Calculated properties

HSE06 hybrid DFT predicts that SrCaTi2O6 in I-42m (-4.5% biaxial strain in the (001) plane) has a calculated band-gap energy of 3.87 eV.
HSE03 gives elpasolite Cs2NaYBr6 in Fm-3m a calculated E<sub>g</sub>^dir of 5.255 eV.
revPBE gives indium monotelluride (InTe) in F-43m, cubic (remark: doubtful: it includes the strain energy of another functional's geometry) a ΔE (vs. I4/mcm phase) of 104.4 meV/atom.
DFT (PBEsol) gives CdTaO<sub>3</sub> in Pm-3m, cubic a volume of 12.7 Å3/atom.